When a (100)-oriented cobalt sulfarsenide surface (No. 198) (ISPIN = 1) is calculated with r²SCAN+rVV10, the E_surf is 1.44 J/m².

We ran r²SCAN on a (10-10)-oriented Sc2PN surface (No. 194) and found that its E_surf is 1.09 J/m².

When the (0001) surface of Y5Sn3 (P63/mcm) is calculated with r²SCAN, the E_surf is 1.04 J/m².

We ran r²SCAN+rVV10 on a (02-21)-oriented thallium arsenic selenide surface (No. 160) and found that its E_surf is 0.33 J/m².

We ran GGA-PBEsol on the (11-21) surface of Pt2ZrAl (P63/mmc) and found that its E_surf is 2.21 J/m².

When the (100) surface plane of Ca-Ni-Au compound Ca4NiAu7 (No. 6) (ISPIN = 1) is calculated with r²SCAN, the E_surf is 0.90 J/m².

When the (114) surface plane of Ta-Re-Al compound Ta3Re4Al (No. 139) is calculated with r²SCAN, the E_surf is 3.11 J/m².

We ran r²SCAN+rVV10 on a (320)-oriented wurtzite-derived zinc titanium nitride surface (remark: may be polar) and found that its E_surf is 2.07 J/m².

When a (230)-oriented Ag2CdSiS4 surface (No. 31) is calculated with r²SCAN (remark: perhaps lowered by a distortion), the E_surf is 0.29 J/m².

We ran r²SCAN on the (100) surface of TiSi (P213) (remark: perhaps lowered by a distortion) and found that its E_surf is 1.31 J/m².

When the (001) surface plane of Li4WO5 (lithium tungsten oxide) (No. 15) is calculated with r²SCAN, the E_surf is 0.59 J/m².

We ran r²SCAN+rVV10 on a (11-23)-oriented ordered PtAs0.5P1.5 surface (No. 148) (remark: may be polar) and found that its E_surf is 2.03 J/m².

We ran r²SCAN on a (-111)-oriented Zr3TeO8 surface (No. 1) and found that its E_surf is 0.87 J/m².

When a (201)-oriented LuZr2NiPt2Sn2Bi surface (No. 20) (ISPIN = 1) is calculated with r²SCAN, the E_surf is 1.65 J/m².

We ran r²SCAN on a (100)-oriented B2 RhBe surface and found that its E_surf is 2.43 J/m².

When the (10-10) surface plane of Pt-Ag-Sn compound Pt3AgSn4 (No. 194) is calculated with r²SCAN+rVV10, the E_surf is 1.19 J/m².